Calculated properties

bare (0001) surface of α-Al₂O₃, surface Al atom (bonded to 3 O, and to I of the adsorbate; 0.4 Å above the adsorbate-free surface's top heavy atom; one of 3 alike) beside reacted TiI4 (split into I3Ti (on Al and O) and I (on Al)), adsorbed at an areal density of 0.73/nm² by PBEsol ΔSCF on r2SCAN+rVV10 geometries (remark: its lab check passed, but had no case like this; other products may be lower) -> ΔBE(Al 2p3/2) vs. the substrate peak 0.33 eV
NiAl(110) (clean surface), surface Al atom (bonded to 6 Ni and 2 Al, and to 2 F of the adsorbate; 0.5 Å above the adsorbate-free surface's top heavy atom) beside reacted WF6 (split into F5W (on Al and Ni) and F (on Al)), adsorbed at an areal density of 1.08/nm² by PBEsol ΔSCF on r2SCAN+rVV10 geometries (remark: its lab check passed, but had no case like this; other products may be lower) -> ΔBE(Al 2p3/2) vs. the substrate peak 1.15 eV
bare RuAl(110), surface Al atom (bonded to 6 Ru and 3 Al, and to N of the adsorbate; 0.2 Å above the adsorbate-free surface's top heavy atom) beside intact adsorbed ZrCp(NMe2)3, coverage 1.00 per nm² by r2SCAN ΔSCF on r2SCAN+rVV10 geometries (remark: its lab check passed, but had no case like this) -> ΔBE(Al 2p3/2) vs. the substrate peak 0.62 eV, initial-state component of the Al 2p3/2 binding energy shift with respect to the substrate line 0.72 eV, final-state term of ΔE_B(Al 2p3/2) relative to the substrate peak -0.10 eV
AlN(10-10) (clean surface), Al atom (in CH3AlCl; bonded to C and Cl, and to 2 N and Al of the surface) of reacted AlMe2Cl (split into CH3AlCl (on Al and N) and CH3 (on Al)), adsorbed at an areal density of 1.08/nm² by HSE06 ΔSCF on r2SCAN+rVV10 geometries (remark: its lab check passed, but had no case like this; other products may be lower) -> ΔBE(Al 2p3/2) vs. the substrate peak 1.39 eV